We ran r2SCAN+rVV10 on the reaction O-[C3H9Si]* + AlEt3 → O-AlEt2* + [C3H9Si]Et (AlEt3 = triethylaluminium) at a full inhibitor layer of (dimethylamino)trimethylsilane (bound by SiMe3(NMe2) + H* → SiC3H9* + C2H7N; 0.7 per nm²) on methylated amorphous SiO2 with 2.8 Si-CH3/nm² and 1.4 OH/nm² (model of SiOCH) (supercell area of 1.45 nm²) (remark: one patch of a glass that a learned potential made; the slab may have a lower form) and found that its d_TS(Si–C), reacting atoms is 2.53 Å, its d_TS(Al–O), reacting atoms is 1.90 Å, its d_TS(Si–O), reacting atoms is 1.96 Å and its d_TS(Al–C), reacting atoms is 2.04 Å. We ran PBEsol on rescaled r2SCAN geometries on a free-standing (111) nanofilm (thickness 0.73 nm) of cubic Mo (space group Im-3m) (thickness: 8 atomic layers, top-side adsorbate: ordered F at 5.8 atoms/nm², temperature: 300 K, transport direction: [1-21]) (remark: not checked against measurements) and found that its ballistic conductance per unit width at E − E_F = -0.2 eV is 5.52 G₀/nm, its ballistic conductance per unit width at E − E_F = -0.1 eV is 6.21 G₀/nm, its ballistic conductance per unit width at E − E_F = +0.1 eV is 5.26 G₀/nm and its ballistic conductance per unit width at E − E_F = +0.2 eV is 3.38 G₀/nm.